Computed values

dissociation of adsorbed CHCCH(O)CHCCH into adsorbed CHCCHCH(O)CC and H on Rh(100); rev-vdW-DF2; breaking C-H bond distance at the TS: 1.60 angstrom; rigid-slab imaginary frequency at the first-order saddle point, given as a positive number: 837 cm^-1; Bader charge on the adsorbate in the transition state (net): -1.14 e; zero-point energy contribution to the forward activation barrier: -0.14 eV
reaction of 1,3-cyclohexadiene (chd*) to cyclo[CH$_2$CHCHCHCHCH]* + H* on CH$_2$CHCH$_2$-covered Ir(111) with 2.9 CH$_2$CHCH$_2$ per nm², 1.03 nm² cell, chd: 1,3-cyclohexadiene; rev-vdW-DF2 (remark: the layer rearranges into a higher form than its reference, and a lower one may exist); breaking C-H bond distance at the TS: 1.51 angstrom; rigid-slab imaginary frequency at the first-order saddle point, given as a positive number: 741 cm^-1; Bader charge on the adsorbate in the transition state (net): -0.18 e; zero-point energy contribution to the forward activation barrier: -0.13 eV
the reaction cyclo[C(C(CH)(CH3))CHCHC(CH3)(O)CHCH]* → cyclo[C(C(CH)(CH3))CCHC(CH3)(O)CHCH]* + H* on Ru(10-11); rev-vdW-DF2; breaking C-H bond distance at the TS: 1.54 angstrom; rigid-slab imaginary frequency at the first-order saddle point, given as a positive number: 894 cm^-1; Bader charge on the adsorbate in the transition state (net): -1.36 e; zero-point energy contribution to the forward activation barrier: -0.12 eV
the reaction Mo((CH3)3CN)2(N(CH3)2)2* → Mo((CH3)3CN)2(CH3NCH2)(N(CH3)2)* + H* on Mo(321) precovered with 9.0 NH per nm², 1.67 nm² cell; rev-vdW-DF2 (remark: the layer rearranges into a higher form than its reference, and a lower one may exist; the search may have missed a lower arrangement of the layer); breaking C-H bond distance at the TS: 1.45 angstrom; rigid-slab imaginary frequency at the first-order saddle point, given as a positive number: 891 cm^-1; Bader charge on the adsorbate in the transition state (net): -0.57 e; zero-point energy contribution to the forward activation barrier: -0.23 eV